| Formula | Case | Theory | Remark | Result |
|---|---|---|---|---|
| gaseous PbCl2 | name: lead dichloride | binary-encounter-Bethe (BEB) theory on G0W0 levels//ωB97X-D3(BJ) | this method missed its lab check; too low, as an outer core shell is left out | total electron ionization (EI) cross-section maximum 11.6 Å² |
| gaseous GeOI2 | name: diiodooxogermanium | binary-encounter-Bethe (BEB) theory on G0W0 levels//ωB97X-D3(BJ) | this method missed its lab check | total electron ionization (EI) cross-section maximum 14.9 Å² |
| gaseous AsH2(NMe2) | name: (dimethylamino)arsine | binary-encounter-Bethe (BEB) theory on G0W0 levels//ωB97X-D3(BJ) | this method missed its lab check | total electron ionization (EI) cross-section maximum 13.4 Å² |
| gaseous PH(iPr) | name: hydrido(isopropyl)phosphorus | binary-encounter-Bethe (BEB) theory on Hartree-Fock orbitals with an ωB97M-V threshold | this method missed its lab check | total electron ionization (EI) cross-section maximum 12.1 Å² |
| gaseous ScCl2(NHtBu) | name: (tert-butylamido)dichloroscandium | binary-encounter-Bethe (BEB) theory on G0W0 levels//ωB97X-D3(BJ) | not checked against measurements | total electron ionization (EI) cross-section maximum 24.5 Å²; electron kinetic energy at the ionisation cross-section peak (E_peak) 72 eV |
| gaseous PhCOOH | name: benzoic acid | binary-encounter-Bethe (BEB) theory on G0W0 levels//ωB97X-D3(BJ) | this method missed its lab check | total electron ionization (EI) cross-section maximum 18.5 Å² |
| gaseous SnCl2 | name: tin dichloride | binary-encounter-Bethe (BEB) theory on G0W0 levels//ωB97X-D3(BJ) | this method missed its lab check | total electron ionization (EI) cross-section maximum 11.3 Å² |
| gaseous Mo(CO)4(CNMe) | name: tetracarbonyl(methyl isocyanide)molybdenum | binary-encounter-Bethe (BEB) theory on G0W0 levels//ωB97X-D3(BJ) | not checked against measurements | total electron ionization (EI) cross-section maximum 26.0 Å²; electron kinetic energy at the ionisation cross-section peak (E_peak) 80 eV |